Simulation summary

Ag1 As2 Au2 Cs3 (C2/m) by r2SCAN+rVV10 -> density 6.76 g/cm^3, energy relative to the most stable decomposition products -5 meV/atom, E_coh 2.94 eV/atom
O1 Te1 (P2_1) by r2SCAN+rVV10 -> cell volume per atom 20.9 A^3/atom
Mg5 Mn3 O8 (R-3m), u: 6.6, double counting: following, bands: pbesol, kelvin: 600 by PBEsol+DMFT at 600 K with U = 6.6 eV -> smaller of the magnetic-ion shares of the valence and conduction band edge states in DMFT, taken as 0 when no gap exists or a wide band sets it 0.00 %
Rb3Y2(AsO4)3 (C2/c) by r2SCAN, harmonic -> softest optical mode frequency at the Γ point (r2SCAN, negative for an unstable mode) -32 cm⁻¹, highest q = 0 phonon frequency from the analytic part of the r2SCAN dynamical matrix 902 cm⁻¹, lowest r2SCAN phonon frequency at zone-boundary points q = G/2 (negative if imaginary) -32 cm⁻¹, r2SCAN most negative phonon frequency (0 if no imaginary modes) -32 cm⁻¹, highest frequency in the r²SCAN phonon dispersion 913 cm⁻¹
Ag7 Ti1 (Fm-3m), double counting: fixed, bands: r2scan, kelvin: 600 by r2SCAN+DMFT at 600 K with a fixed double counting, paramagnetic -> band gap of the paramagnetic state from DMFT 0.0 eV, largest long-lived local moment of the paramagnet along a single axis from dynamical mean-field theory 1.71 μB, largest equal-time local moment along one axis in DMFT 2.15 μB
Nd4Cu5O11 (C2/m) by r2SCAN+U -> cell volume per atom 12.7 A^3/atom
Co1 Mn2 S3 (I-42d) by r2SCAN+rVV10 -> net spin moment 0.33 μB/atom
LuSc3O6 (R-3) by r2SCAN -> net spin moment 0.00 μB/atom